Simulation summary

ordered Rb$_{0.5}$Na$_{0.5}$F in R$\bar{3}$m | SevenNet-0+D3(BJ) (machine-learned potential) | formation energy from the elements -2.70 eV per atom
Cd6S5Se in P3m1 | SevenNet-0 (machine-learned potential) | formation energy from the elements -0.63 eV per atom
VNbC$_{2}$ in P4/mmm | DFT-PBEsol | formation energy from the elements -0.54 eV per atom
TiCo$_{6}$Ge$_{6}$ in P6/mmm | SevenNet-l3i5 (machine-learned potential) | formation energy from the elements -0.34 eV per atom
Li$_{2}$PdSe$_{2}$ in Immm | SevenNet-l3i5 (machine-learned potential) | formation energy from the elements -0.81 eV per atom
Mn$_{2}$Ag$_{4}$GaSn in R$\bar{3}$m | DFT-PBEsol (remark: doubtful: it includes the strain energy of another functional's geometry) | formation energy from the elements 0.18 eV per atom
YScAl$_{2}$N$_{4}$ in Cm | DFT (LDA) | formation energy from the elements -1.75 eV per atom
VPdTe$_{2}$S$_{2}$ in P2/m | DFT-PBEsol | formation energy from the elements -0.39 eV per atom
Ba3HfTi2O9 in Amm2 | MACE-MPA-0 (machine-learned potential) | formation energy from the elements -3.33 eV per atom
YGa2AlN4 in Pm | MACE-MPA-0 (machine-learned potential) | formation energy from the elements -0.88 eV per atom
BaPbTi$_{2}$O$_{6}$ in P4mm | DFT-PBEsol (remark: doubtful: it includes the strain energy of another functional's geometry) | formation energy from the elements -2.75 eV per atom
GeSb$_{2}$Te$_{4}$ in I$\bar{4}$m2 | WC (remark: doubtful: it includes the strain energy of another functional's geometry) | formation energy from the elements -0.01 eV per atom [experimental value: GeSb2Te4 (phase not stated): formation enthalpy = -92 kJ/mol]